Computed values

## KAgBr2 (P-3m1), (10-10) surface, 14.7 Å film
PBEsol results
calculated smallest direct gap: 2.076 eV

## Ni3Zn2Ga (P4/mmm), (110) surface, 5.9 Å film
MACE-MPA-0 (machine-learned potential) results
surface energy: 1.38 J/m2

## SnGe2S3 (P3m1), (11-20) slab, 7.7 Å thick
LDA results
electron affinity: 4.26 eV

## CaPd2As2 (I4/mmm), neutral As-on-Pd antisite, 25-atom cell, from the pure elements
PET-MAD-S 1.6 (machine-learned potential) results
formation energy: 2.32 eV

## In3PAs2 (Imm2), (100) slab, 8.5 Å thick
PET-OMAD-S (machine-learned potential) results
surface energy: 0.57 J/m2

## MnNi (R-3m), (10-10) slab, 3.5 Å thick
PBE results
remark: doubtful
density of states within about 0.2 eV of the Fermi level: 2.194 states/eV per atom

## ordered Mg0.5Zn0.5O (Pmmn)
r2SCAN results
calculated widest gap near the Fermi level: 2.751 eV
calculated gap between filled and empty levels: 2.751 eV
measured: Mg0.5Zn0.5O (alloy): band gap = 4.5 eV (film, metastable solid solution)

## PtSnS2Se2 (Pm)
HSE06@PBE results
calculated smallest direct gap: 1.013 eV

## zinc blende BiGa, (110) slab, 6.7 Å thick
PBEsol results
mean distance to the nearest neighbour: 2.737 Å
distance between the film's outermost nuclei: 5.013 Å
shortest distance between two atoms: 2.731 Å

## anti-CdI2-type Ti2O
PBE results
calculated band gap: 0.00 eV

## Si2GeSn (R3m), (11-20) surface, 6.1 Å film, hydrogen-capped
PBEsol results
surface energy relative to the bulk and H2 molecules: 0.218 J/m²

## ordered Sn0.75Si0.25O2 (Cmmm), Va_{Sn}[0] center (site 1 of 2), pure-element reservoirs, 24-atom supercell
PBE+D3 results
remark: doubtful: it includes the strain energy of another functional's geometry
formation energy: 9.46 eV

## WO2Br2 (Pmma), two-dimensional crystal, 1-layer slab
HSE06@PBE results
electron affinity: 5.66 eV

## InCuSeS (Cc), (010) slab, 11.9 Å thick
PBEsol results
electron affinity: 4.52 eV

## ScLaGe (I4/mmm), (100) slab, 8.6 Å thick
PBEsol results
surface energy: 1.23 J/m2

## SnF4 (I4/mmm), two-dimensional crystal, 4-layer stack
r²SCAN+D3(BJ) results
cleavage energy: 0.48 J/m2